rhombohedral Cs-Rb-Au compound CsRb3Au4 (R-3m) | DFT-HSE06 | computed least direct gap 2.58 eV | computed band gap with spin-orbit coupling 2.54 eV
rhombohedral barium magnesium fluoride (Ba6MgF14) (R-3) | DFT-HSE06 | computed least direct gap 8.44 eV